1. rhombohedral ZrCe<sub>3</sub>Rb<sub>3</sub>Se<sub>8</sub> (space group No. 166): r2SCAN+rVV10 site moments (Ce) 1.01 μB
2. FePt2 (space group P63/mmc): r2SCAN site moments (Fe) 3.39 μB